## freestanding (110)-oriented tetragonal HfO₂ (P42/nmc) thin film with a thickness of 6 cation layers, top and bottom surfaces each with 1 additional O bonded as peroxide per 26 Å² in-plane cell, indices in the 3.6 × 3.6 × 5.2 Å basis
one-shot HSE06 on r2SCAN+rVV10 orbitals and geometries results
remark: not checked against measurements; it may have no barrier to the lower form; only metastable; the k-mesh can miss a band edge
electron affinity (EA) based on the bulk conduction band edge, averaged over the top and bottom surfaces: 2.37 eV

## zinc telluride (F4̄3m, cubic), Ti dopant on a Zn site (TiZn), using elemental reference phases for the atomic chemical potentials
rev-vdW-DF2 with HSE06 band edges results
remark: not checked against measurements
defect formation energy at mid-gap: 0.91 eV
lowest-formation-energy charge state at midgap: 0.00 e

## otherwise H-covered Ge(001)-2×1 with its in-plane lattice constant strained by −3.0%, reaction Cl* + H* → HCl(g) (recombinative desorption; both atoms leave one Ge atom) with both atoms from the first of two neighbouring top atoms that aren't dimerised (GeH-Cl and GeH-H), surface cell area 2.41 nm²
HSE06-D3(BJ)//r2SCAN+rVV10 results
remark: not checked against measurements
reaction energy with products at infinite separation: 1.44 eV
energy change of reaction up to the adsorbed products: 1.17 eV
desorption energy of the gas-phase product: 0.27 eV

## amorphous Ga-Zn-O with Ga:Zn = 1:5, O atom (bonded to 1 Ga and 3 Zn; 3.68 Å from the defect) at interstitial H (charge -1; as a hydroxyl; nearest metals Zn at 2.5 Å, Zn at 2.6 Å, Zn at 2.7 Å, Zn at 3.0 Å and Zn at 3.0 Å)
LAK on r2SCAN geometries results
remark: such values missed their lab check; a learned potential made the glass; it may ionize in a larger cell; metals trap two of the electrons, and in HSE06 such forms are almost never as stable as charge +1
¹⁷O quadrupolar coupling constant C_Q: -2.61 MHz

## amorphous SiO2 with 4.1 OH per nm², reaction O-H* + HfCp2Cl2 → O-Hf(C5H5)Cl2* + CpH (HfCp2Cl2 = dichlorobis(cyclopentadienyl)hafnium) at a full inhibitor layer of acetic acid (bound by AcOH + OH* → C2H3O2* + H2O; 3.4 per nm²), less one molecule per cell,, 1.45 nm² cell, gas at 10 Pa
transition-state theory on rev-vdW-DF2//r2SCAN+rVV10 results
remark: not checked against measurements; one patch of a glass that a learned potential made; the slab has a lower form; with estimated vibrations
log10 of the surface reaction rate constant relative to the adsorbed state, k in s⁻¹, T = 250 °C: -5.4

## adsorbate-free AlN(101̄0), reaction NH3(g) → NH2* + H* (dissociative adsorption; NH2 goes to the Al atom and H to the N atom) at two bonded surface atoms (bare Al and bare N), surface cell area 1.23 nm²
r2SCAN+rVV10 results
length of the newly formed N-Al bond in the product: 1.80 angstrom
length of the newly formed H-N bond in the product: 1.02 angstrom

## Si(111)-Br surface, reaction H(g) + Br* → HBr(g) (abstraction by a radical) at a surface Si atom, surface cell area 1.15 nm²
rev-vdW-DF2//r2SCAN+rVV10 results
remark: r2SCAN+rVV10 missed its lab check on barriers
energetic span of the reaction path, desorption included (largest rise from any state to a later one): 0.30 eV

## bare TiSi₂ (001) substrate (C54 phase), surface Ti atom (bonded to 8 Si, and to N of the adsorbate; level with the adsorbate-free surface's top heavy atom) beside intact adsorbed pyrrole, surface coverage 0.64 nm⁻²
PBEsol ΔSCF on r2SCAN+rVV10 geometries results
remark: its lab check passed, but had no case like this; the thin slab distorts; the surface is metastable, as it has a lower form
XPS chemical shift of Ti 2p3/2 from the substrate component: 0.50 eV

## α-gallium oxide (R3̄c, rhombohedral), Sn dopant on a Ga site (SnGa), defects of charge +1 at 1 × 10²⁰ cm⁻³, no scattering by free electrons or holes
PBEsol (partly with r2SCAN force constants) + T-matrix and Boltzmann transport results
remark: the same calculation in r2SCAN missed its lab check on dopants that give free carriers
average phonon-defect scattering rate at 1.5 THz due to the mass difference only: 0.17 ns⁻¹
average phonon-defect scattering rate at 2 THz due to the mass difference only: 0.69 ns⁻¹
average phonon-defect scattering rate at 3 THz due to the mass difference only: 10 ns⁻¹
average phonon-defect scattering rate at 4 THz due to the mass difference only: 29 ns⁻¹
average phonon-defect scattering rate at 6 THz due to the mass difference only: 22 ns⁻¹
average phonon-defect scattering rate at 8 THz due to the mass difference only: 20 ns⁻¹

## MgO in the rock-salt structure with Be occupying 4 of the 16 Mg sites in the cell, one quasi-random cell, (001) film clamped to the lattice of VN, space group P1, pseudocubic axes a ≤ b
PBEsol results
remark: not checked against measurements
lattice constant a: 4.062 angstrom
length of lattice vector b: 4.068 angstrom
c-axis length: 4.273 angstrom
V/f.u.: 17.64 Å³
max(abs(α − 90°), abs(β − 90°), abs(γ − 90°)): 1.4 °

## bare Cu(111) slab, reaction Hf(NEtMe)4 → C12H31HfN4* + H* (by C-H scission; Hf(NEtMe)4 = tetrakis(ethylmethylamido)hafnium) at a full inhibitor layer of acetic acid (bound by AcOH → C2H3O2* + ½ H2; 6.7 per nm²), 1.48 nm² surface unit cell
optB88-vdW//r2SCAN+rVV10 results
remark: not checked against measurements; a product has no bond to the surface, and might desorb; the inhibitors move aside, over an unknown barrier
energy of the adsorbed products relative to the separated reactants: 0.92 eV

## gaseous Fe(PF3)2, name: bis(trifluorophosphine)iron
binary-encounter-Bethe (BEB) theory on Hartree-Fock orbitals with an ωB97M-V threshold results
remark: not checked against measurements; Hartree-Fock's electronic state may differ from DFT's
total electron ionization cross section at 50 eV: 10.8 Å²
total electron ionization cross section at 70 eV: 12.6 Å²
total electron ionization cross section at 100 eV: 13.4 Å²
total electron ionization cross section at 200 eV: 12.2 Å²
total electron ionization cross section at 500 eV: 8.14 Å²
total electron ionization cross section at 1000 eV: 5.21 Å²

## Ti₃AlC(001)/a-HfO₂/Ti₃AlC(001) MIM structure, Al atom (bonded to 7 Ti at 2.73 to 2.89 Å and 2 Hf at 2.76 to 3.02 Å; in the electrode's outer plane) in a stack
PBEsol ΔSCF on r2SCAN geometries results
remark: atoms' shifts narrowly missed their lab check; one small model of the interface; the stack's own moments are left out
E_B(Al 2p) relative to E_F, calibrated to one measured peak: 71.99 eV

## atomic Zr adsorbed on the Si-terminated surface of (021)-oriented C49 ZrSi₂, lowest-energy displacement pattern found for the top atoms in the termination's own unit cell
PBEsol results
remark: not checked against measurements; uses lower magnetic states in which it wasn't relaxed
effective formation energy at 300 °C relative to the stoichiometric bulk crystal: 1.95 eV

## rs-MgO, (111) film at 0% biaxial strain, space group Fm-3m, pseudocubic axes a ≤ b ≤ c
PBEsol on r2SCAN+rVV10 geometries results
remark: this method missed its lab check
electronic dielectric constant along a: 3.15
high-frequency dielectric constant along b: 3.15
high-frequency dielectric constant along c: 3.15

## borophosphosilicate glass with three B and two P to 14 Si (modelled as Si28B6P4O75), reaction B-O + HF → B-F + H-O of one molecule with one B-O bond, at one 1.36 Å bond picked for a low transition state, with the attacked B bonded to 3 O, and the leaving O to 1 B and 1 Si at an angle of 139° to the bond
r2SCAN on r2SCAN+rVV10 geometries results
remark: barely checked against measurements; the glass is a bond-switching model; probably about 0.2 eV too low, to judge by coupled cluster on molecules; the attacked bond doesn't fully break
TS energy (relative to the isolated molecule and bare glass): 0.66 eV
transition-state energy above the molecule's lowest state beside the bond: 1.00 eV